We ran r2SCAN meta-GGA on a neutral Pd vacancy (VPd) (11-fold site) in Pd₅AuIn₃ in P6₃/mcm (36-atom supercell, referenced to the pure elements) and found that its E_form is 0.55 eV.
When a neutral Cd vacancy in Fr2CdSe2 in Ibam (30-atom cell, from the pure elements) is calculated with HSE06 hybrid DFT (remark: doubtful: it includes the strain energy of another functional's geometry), the E_form is 3.75 eV.